compound; space group; case; method; remark; result
Ga8N5P3; No. 156; -; PBE+D3(BJ); -; E_f 0.08 eV/atom
Pb3HfZr2Se9; No. 156; -; MACE-MPA-0 (machine-learned potential); -; E_f -0.86 eV/atom
BaSrZr2O6; No. 121; -; PBEsol; doubtful; hole effective mass (harmonic mean over directions) 2.553 m₀
Ru; -; -; WC; -; "D(E) averaged from about 0.2 eV below to about 0.2 eV above EF 0.811 states/eV per atom; average Fermi velocity 6.484 10⁵ m/s"
Mo3ReS4Se4; No. 156; +1% biaxial strain in the (0001) plane; PBE+D3(BJ); -; out-of-plane strain normal to (0001) -0.575 %
BaSrZrTiO6; No. 47; -; PET-OMat-S (machine-learned potential); -; volume 13.8 Å³/atom
CsCl-type RbI; -; +2% biaxial strain in the (001) plane, other dimensions held; PBEsol; -; "energy relative to the unstrained structure 3.014 meV/atom; mean in-plane stress σ∥ (positive = tensile) 0.655 GPa"
LiCr4Co3O12; Im-3; -; PBE+U; -; lattice parameter a 7.345 Å
Ba2TiVS6; No. 164; +1% biaxial strain in the (0001) plane; PBEsol; -; magnetic moment per atom 0.02 μB per atom
SrPbBi4O8; No. 38; -; PBE; -; CBM effective mass 0.54 m₀
CuRh2Se4; No. 227; at 20 GPa; LDA; -; D(E) averaged from about 0.4 eV below to about 0.4 eV above EF 0.399 states/eV per atom
TaWS4; No. 187; -; SCAN; doubtful: it includes the strain energy of another functional's geometry; E_f -1.00 eV/atom
ordered In0.4Ga0.6Sb; No. 44; -1.2% uniaxial strain along [100]; PET-MAD-S 1.6 (machine-learned potential); -; volume 31.1 Å³/atom
Sn6PbSi3; No. 8; -; r²SCAN; -; average distance from the Pb site to its 4 nearest neighbors 2.800 Å
TiCl4; No. 13; on the lattice of ZrCl4; PBE+D3(BJ); -; "frequency of the lowest Γ-point optical mode (negative values denote imaginary frequencies) 32.39 cm⁻¹; ⟨ε∞⟩ 3.555; long-wavelength index of refraction (isotropic average) 1.885"
HfNb2TiO8; No. 35; +4.5% biaxial strain in the (010) plane, other dimensions held; PBEsol; doubtful: the average over energy may be far from the value at the Fermi level itself, and can even change the other way; D(E) averaged from about 0.4 eV below to about 0.4 eV above EF 0.480 states/eV per atom
ordered CdS0.5Se0.5; No. 160; +0.5% biaxial strain in the (0001) plane; PBEsol; -; "lattice parameter a 4.233 Å; c 20.58 Å; ρ_calc 5.238 g/cm³; mean nearest-neighbour distance 2.557 Å; minimum first-shell distance around S 2.526 Å; largest S–ligand distance in the first coordination shell 2.559 Å"
Sr2TiTaO6; No. 123; -; r²SCAN; -; "ρ_calc 6.564 g/cm³; mean nearest-neighbour distance 2.134 Å; lattice parameter a 3.983 Å; c 7.975 Å; average distance from the Ti site to its 6 nearest neighbors 1.994 Å"
Fe2CoPd; P4/mmm; -1% biaxial strain in the (001) plane; PBEsol; -; magnetic moment per atom 1.89 μB per atom
WSeO6; No. 123; -; PBE; -; volume 13.5 Å³/atom
YCuTe2; No. 156; +2.4% biaxial strain in the (10-10) plane, other dimensions held; LDA; -; "energy relative to the unstrained structure 13.08 meV/atom; mean in-plane stress σ∥ (positive = tensile) 3.125 GPa"
ZrVCN; No. 123; -; PBE; doubtful; "D(E) averaged from about 0.2 eV below to about 0.2 eV above EF 0.632 states/eV per atom; average Fermi velocity 4.277 10⁵ m/s"
MgSiN2; P-6m2; -; PBE+D3(BJ); -; volume 12.9 Å³/atom
Li9P2N; R-3m; -3% biaxial strain in the (10-10) plane; PBEsol; -; "c 12.89 Å; ρ_calc 1.244 g/cm³; mean nearest-neighbour distance 2.119 Å; minimum first-shell distance around Li 1.857 Å; largest Li–ligand distance in the first coordination shell 2.639 Å; out-of-plane strain normal to (10-10) 0.581 %"
CSiO4; No. 109; -2.4% uniaxial strain along [110]; PET-OMat-S (machine-learned potential); -; "energy relative to the unstrained structure 1.906 meV/atom; axial stress under uniaxial loading (tensile positive) -2.502 GPa"
cubic PbTiO3; Pm-3m; -; mBJ; doubtful; CBM effective mass 0.90 m₀
NaLaTi2O6; P4/mmm; -; MACE-MPA-0 (machine-learned potential); without LO-TO splitting; highest Γ-point phonon frequency 781 cm⁻¹
Ni3Cu3Sn2; No. 166; at 10 GPa; PBEsol; -; D(E) averaged from about 0.2 eV below to about 0.2 eV above EF 0.407 states/eV per atom
AlN; -; +2.4% biaxial strain in the (0001) plane; rev-vdW-DF2; -; "energy relative to the unstrained structure 16.10 meV/atom; mean in-plane stress σ∥ (positive = tensile) 9.746 GPa"
ordered Si0.5Ge0.5; No. 51; +1% biaxial strain in the (010) plane; PBEsol; -; frequency of the lowest Γ-point optical mode (negative values denote imaginary frequencies) 95.71 cm⁻¹
MgGeN2; R3m; -1.6% biaxial strain in the (0001) plane; WC; -; volume 12.0 Å³/atom
Mg2PbSn2S5; No. 139; -1% biaxial strain in the (001) plane; PBE; -; out-of-plane strain normal to (001) 0.272 %